Simulation summary

MACE-MPA-0 (machine-learned potential) run on In4Ga4As3Sb5 in P1, neutral Ga vacancy (site 3 of 4), 32-atom cell, from the pure elements finished: formation enthalpy = 1.30 eV